r²SCAN gives lanthanum diffusing interstitially in α-quartz germanium oxide (path: the lowest for long-range travel along one line, charge +3) (remark: a rival form or path lies close; depends on the cell's size; not checked against measurements) a migration volume (positive if pressure raises the barrier) of -2.1 Å^3, a ∂Em/∂ε_biax in the (001) plane, tensile strain positive of -12 meV/%, a lowest (signed) strain coefficient of the migration energy among orientations, under uniaxial tension along [100] of -103 meV/% and a highest change in migration barrier per unit tensile strain over all orientations, uniaxial stress along [100] of 46 meV/%.

HSE06 predicts that carbon diffusing interstitially in indium monophosphide (path: the lowest for long-range travel, charge +2) (remark: a rival form or path lies close; the same calculation in r2SCAN missed its lab check) has a migration volume (positive if pressure raises the barrier) of -2.3 Å^3, a minimum ∂Em/∂ε_biax over orientations, (001) plane, tensile strain positive of -41 meV/%, a strain derivative of the migration barrier for biaxial strain in the (001) plane (tensile positive), maximum over orientations of 108 meV/%, a lowest (signed) strain coefficient of the migration energy among orientations, under uniaxial tension along [110] of -42 meV/% and a highest change in migration barrier per unit tensile strain over all orientations, uniaxial stress along [110] of 92 meV/%.

PBEsol predicts that sulfur diffusing interstitially in rhombohedral lanthanum aluminum oxide (path: the lowest for long-range travel along one line, charge +2) (remark: rough, as the host's stress is far from linear; a rival form or path lies close; an unconfirmed saddle; not checked against measurements) has a migration volume (positive if pressure raises the barrier) of 4.4 Å^3, a ∂Em/∂ε_biax in the (001) plane, tensile strain positive of -178 meV/%, a lowest (signed) strain coefficient of the migration energy among orientations, under uniaxial tension along [100] of -62 meV/% and a highest change in migration barrier per unit tensile strain over all orientations, uniaxial stress along [100] of 6 meV/%.

r²SCAN predicts that arsenic-vacancy-assisted migration of arsenic-site sulfur in gallium monoarsenide (path: the lowest for long-range travel, charge -2) (remark: a rival form or path lies close; this method missed its lab check) has a migration volume (positive if pressure raises the barrier) of -10.1 Å^3, a minimum ∂Em/∂ε_biax over orientations, (001) plane, tensile strain positive of -36 meV/%, a strain derivative of the migration barrier for biaxial strain in the (001) plane (tensile positive), maximum over orientations of 126 meV/%, a lowest (signed) strain coefficient of the migration energy among orientations, under uniaxial tension along [110] of -102 meV/% and a highest change in migration barrier per unit tensile strain over all orientations, uniaxial stress along [110] of 158 meV/%.

HSE06 predicts that Ca migration by the vacancy mechanism in cubic Sc2O3 (space group Ia-3) (path: the lowest for long-range travel, on Sc's site, paired with a vacancy of Sc, charge -4) (remark: the pair may not be bound; a rival form or path lies close; not checked against measurements) has a migration volume (positive if pressure raises the barrier) of 1.0 Å^3, a minimum ∂Em/∂ε_biax over orientations, (001) plane, tensile strain positive of -87 meV/%, a strain derivative of the migration barrier for biaxial strain in the (001) plane (tensile positive), maximum over orientations of 51 meV/%, a lowest (signed) strain coefficient of the migration energy among orientations, under uniaxial tension along [110] of -63 meV/% and a highest change in migration barrier per unit tensile strain over all orientations, uniaxial stress along [110] of 101 meV/%.

RPBE predicts that titanium-vacancy-assisted migration of titanium-site manganese in titanium(III) nitride (path: the lowest for long-range travel) (remark: a rival form or path lies close; not checked against measurements) has a migration volume (positive if pressure raises the barrier) of 6.8 Å^3, a minimum ∂Em/∂ε_biax over orientations, (001) plane, tensile strain positive of -182 meV/%, a strain derivative of the migration barrier for biaxial strain in the (001) plane (tensile positive), maximum over orientations of -151 meV/%, a lowest (signed) strain coefficient of the migration energy among orientations, under uniaxial tension along [100] of -86 meV/% and a highest change in migration barrier per unit tensile strain over all orientations, uniaxial stress along [100] of -61 meV/%.

PBEsol predicts that beryllium diffusing interstitially in calcium difluoride (space group Fm-3m, No. 225) (path: the lowest for long-range travel, charge +2) (remark: a rival form or path lies close; not checked against measurements) has a migration volume (positive if pressure raises the barrier) of 0.2 Å^3, a minimum ∂Em/∂ε_biax over orientations, (001) plane, tensile strain positive of -25 meV/%, a strain derivative of the migration barrier for biaxial strain in the (001) plane (tensile positive), maximum over orientations of 10 meV/%, a lowest (signed) strain coefficient of the migration energy among orientations, under uniaxial tension along [110] of -32 meV/% and a highest change in migration barrier per unit tensile strain over all orientations, uniaxial stress along [110] of 37 meV/%.

PBEsol gives tungsten-vacancy-assisted migration of tungsten-site palladium in wolfram (path: the lowest for long-range travel) (remark: this method missed its lab check) a migration volume (positive if pressure raises the barrier) of 0.8 Å^3, a minimum ∂Em/∂ε_biax over orientations, (110) plane, tensile strain positive of -98 meV/%, a strain derivative of the migration barrier for biaxial strain in the (110) plane (tensile positive), maximum over orientations of 59 meV/% and a slope of the hopping barrier versus tensile strain for uniaxial loading along [100] of -7 meV/%.

HSE06 predicts that chlorine diffusing interstitially in cubic zinc(II) sulfide (path: the lowest for long-range travel, charge +1) (remark: a rival form or path lies close; not checked against measurements) has a migration volume (positive if pressure raises the barrier) of -0.7 Å^3, a minimum ∂Em/∂ε_biax over orientations, (001) plane, tensile strain positive of -25 meV/%, a strain derivative of the migration barrier for biaxial strain in the (001) plane (tensile positive), maximum over orientations of 58 meV/%, a lowest (signed) strain coefficient of the migration energy among orientations, under uniaxial tension along [110] of -13 meV/% and a highest change in migration barrier per unit tensile strain over all orientations, uniaxial stress along [110] of 33 meV/%.

PBEsol predicts that niobium-vacancy-assisted migration of niobium-site palladium in columbium (path: the lowest for long-range travel) (remark: an unconfirmed saddle; this method missed its lab check) has a migration volume (positive if pressure raises the barrier) of 1.0 Å^3.

HSE06 predicts that aluminum-vacancy-assisted migration of aluminum-site gallium in aluminium arsenide (path: the lowest for long-range travel, charge -3) (remark: a rival form or path lies close; not checked against measurements) has a migration volume (positive if pressure raises the barrier) of -0.3 Å^3, a minimum ∂Em/∂ε_biax over orientations, (001) plane, tensile strain positive of -43 meV/%, a strain derivative of the migration barrier for biaxial strain in the (001) plane (tensile positive), maximum over orientations of 90 meV/%, a lowest (signed) strain coefficient of the migration energy among orientations, under uniaxial tension along [110] of -24 meV/% and a highest change in migration barrier per unit tensile strain over all orientations, uniaxial stress along [110] of 54 meV/%.

r²SCAN predicts that Zn migration by the interstitial mechanism in θ-Al2O3 (space group C2/m) (path: the lowest for long-range travel along one line, charge 0) (remark: a rival form or path lies close; not checked against measurements) has a migration volume (positive if pressure raises the barrier) of 4.6 Å^3, a ∂Em/∂ε_biax in the (001) plane, tensile strain positive of -67 meV/% and a slope of the hopping barrier versus tensile strain for uniaxial loading along [100] of -39 meV/%.